Computed values

Compound  Space group  System  Method  Remark  E_f [eV/atom]  lab value
In3AuCa3Ge2  P-62m  -  DFT (PBEsol)  -  -0.63  -
VSc2O5  I-4  -  DFT (PBEsol)  -  -3.17  -
Ta3Ge2  P4/mbm  -  hybrid DFT (HSE06)  doubtful: it includes the strain energy of another functional's geometry  -0.40  -
cubic Laves phase Cr2Nb  -  -  PET-OMat-S (machine-learned potential)  -  -0.04  formation enthalpy -20.9 kJ/mol, or -0.0722 eV/atom
Ti3TaGa2C2  P3m1  -  r2SCAN+SOC  doubtful: it includes the strain energy of another functional's geometry  -0.84  -
ordered WS0.5Te1.5  Pm  -  r2SCAN+D3(BJ)  -  -0.26  -
ordered CoZnSn0.5Si0.25Ge0.25  Imm2  -  DFT (PBEsol)  -  -0.12  -
Al4Mn5Ta  P4/mmm  -  hybrid DFT (HSE06)  doubtful: it includes the strain energy of another functional's geometry  0.12  -
ordered MgSe0.8Te0.2  I-4m2  -  WC  doubtful: it includes the strain energy of another functional's geometry  -1.16  -
ordered Mg0.1Zn0.3Cd0.6S0.2Te0.8  P1  -  DFT (PBEsol)  doubtful: it relaxed to a cell whose proportions differ from the given one's by over 8%  -0.47  -
HgMnCa4O6  C2/m  -  DFT (PBEsol)  -  -2.29  -
SnW8  I4/mmm  -  DFT (r2SCAN)  -  0.18  -
CsPO2H2  Pnma  -  DFT (PBEsol)  -  -1.36  -
vanadium diselenide  P63/mmc  -  rVV10  -  -0.64  -
gallium arsenate  C2221  -  optPBE-vdW  doubtful: it includes the strain energy of another functional's geometry  -1.55  GaAsO4 (P3121): formation enthalpy -1.739 eV/atom (298 K)
AgLi2PSe4  I-42m  -  PET-OMAD-S (machine-learned potential)  -  -0.52  -
ScYCSe  P63mc  -  PET-OMat-S (machine-learned potential)  -  -1.18  -
Ga4Cu2NiSr  R-3m  -  AM05  doubtful: it includes the strain energy of another functional's geometry  -0.29  -
Al3Zn4CuLa2  P-4m2  -  mBEEF  doubtful: it includes the strain energy of another functional's geometry  -0.41  -
Ga4Y5  C2/m  -  DFT (r2SCAN)  -  -0.69  -
TiMoSe4  C2/m  sheet, 1 layer  optB86b-vdW  doubtful: it includes the strain energy of another functional's geometry  -0.70  -
Cd2AuAg3O8  P-1  -  MACE-MPA-0 (machine-learned potential)  -  -0.48  -
Al4AgNi3  P4/mmm  -  r2SCAN+rVV10  -  -0.51  -
FeCr3  R-3m  -  OFR2  doubtful: it includes the strain energy of another functional's geometry  0.11  -
Pd2Mn12NiFe  Amm2  -  MACE-MPA-0 (machine-learned potential)  -  0.04  -
Pt2Au3Ag2  C2/m  -  DFT (r2SCAN)  -  -0.05  -
CuPd2Fe  I4/mmm  -  DFT (PBEsol)  -  -0.09  -
AlCo2Ir  P4/mmm  -  DFT (r2SCAN)  -  -0.08  -
BaSI  C2/m  -  DFT (PBEsol)  -  -1.75  -
RhSb2  P21/c  -  r2SCAN+SOC  doubtful: it includes the strain energy of another functional's geometry  -0.50  -
CuRu2O6  P42/mnm  -  hybrid DFT (HSE06)  doubtful: it includes the strain energy of another functional's geometry  -0.65  -
La4Mg3Ge  P4/mmm  -  DFT (PBEsol)  -  -0.27  -